{"compound": "gaseous NbO(OH)2", "system": "name: dihydroxooxoniobium", "method": "r²SCAN-D4//ωB97X-D3(BJ)", "remark": "not checked against measurements", "ionization energy without geometry relaxation [eV]": 7.88, "adiabatic ionisation energy [eV]": 7.55, "EA_v [eV]": 0.60, "electron affinity (adiabatic) [eV]": 0.78, "vertical electron detachment energy of the anion [eV]": 0.83}
{"compound": "gaseous RhMe(CO)2", "system": "name: dicarbonyl(methyl)rhodium", "method": "PBE0-D3(BJ)//ωB97X-D3(BJ)", "remark": "not checked against measurements", "ionization energy without geometry relaxation [eV]": 8.40, "adiabatic ionisation energy [eV]": 7.88, "EA_v [eV]": 0.96, "electron affinity (adiabatic) [eV]": 1.36, "vertical electron detachment energy of the anion [eV]": 1.79}
{"compound": "gaseous SnCl4(PMe3)", "system": "name: tetrachloro(trimethylphosphine)tin", "method": "ωB97M-V//ωB97X-D3(BJ)", "remark": "not checked against measurements", "ionization energy without geometry relaxation [eV]": 9.66, "adiabatic ionization energy (cation is a weakly bound complex of fragments) [eV]": 8.27, "EA_v [eV]": 0.70, "electron affinity (adiabatic) [eV]": 1.95, "vertical electron detachment energy of the anion [eV]": 3.40}
{"compound": "gaseous GaH(PH3)", "system": "name: hydrido(phosphine)gallium", "method": "B2GP-PLYP-D3(BJ)//ωB97X-D3(BJ)", "remark": "not checked against measurements", "ionization energy without geometry relaxation [eV]": 7.69, "adiabatic ionisation energy [eV]": 7.21, "EA_v [eV]": 0.01, "electron affinity (adiabatic) [eV]": 0.11, "vertical electron detachment energy of the anion [eV]": 0.22}
{"compound": "gaseous HfMe", "system": "name: methylhafnium", "method": "ωB97M-V//ωB97X-D3(BJ)", "remark": "not checked against measurements; spin-contaminated", "ionization energy without geometry relaxation [eV]": 6.43, "adiabatic ionisation energy [eV]": 6.37}
{"compound": "gaseous Se(OH)(OiPr)", "system": "name: hydroxo(isopropoxo)selenium", "method": "ωB97M-V//ωB97X-D3(BJ)", "remark": "not checked against measurements", "ionization energy without geometry relaxation [eV]": 8.70, "electron affinity (adiabatic) [eV]": 0.73}
{"compound": "gaseous Se(SH)", "system": "name: (sulfanyl)selenium", "method": "B2GP-PLYP-D3(BJ)//ωB97X-D3(BJ)", "remark": "not checked against measurements", "ionization energy without geometry relaxation [eV]": 9.06, "EA_v [eV]": 1.73, "electron affinity (adiabatic) [eV]": 1.89, "vertical electron detachment energy of the anion [eV]": 1.97}
{"compound": "gaseous SnMe3(CF3)", "system": "name: trimethyl(trifluoromethyl)tin", "method": "PBE0-D3(BJ)//ωB97X-D3(BJ)", "remark": "not checked against measurements", "ionization energy without geometry relaxation [eV]": 9.99, "adiabatic ionisation energy [eV]": 8.83}
{"compound": "gaseous RuO3", "system": "name: ruthenium trioxide", "method": "r²SCAN-D4//ωB97X-D3(BJ)", "ionization energy without geometry relaxation [eV]": 10.76}
{"compound": "gaseous ReO2H", "system": "name: hydridodioxorhenium", "method": "CCSD(T)//ωB97X-D3(BJ)", "remark": "not checked against measurements; a ground state's spin is unsure; spin-contaminated", "ionization energy without geometry relaxation [eV]": 10.26}
{"compound": "gaseous RuFCl", "system": "name: chlorofluororuthenium", "method": "r²SCAN-D4//ωB97X-D3(BJ)", "remark": "not checked against measurements", "ionization energy without geometry relaxation [eV]": 10.04, "adiabatic ionisation energy [eV]": 9.80, "EA_v [eV]": 2.10, "electron affinity (adiabatic) [eV]": 2.16, "vertical electron detachment energy of the anion [eV]": 2.27}
{"compound": "gaseous Ag(NH3)", "system": "name: amminesilver", "method": "ωB97M-V//ωB97X-D3(BJ)", "remark": "not checked against measurements", "ionization energy without geometry relaxation [eV]": 5.80, "adiabatic ionisation energy [eV]": 5.66, "EA_v [eV]": 0.41, "adiabatic electron affinity (AEA) with the anion as a loose complex of fragments [eV]": 1.07, "vertical detachment energy (VDE) of the anion as a loosely bound fragment complex [eV]": 1.31}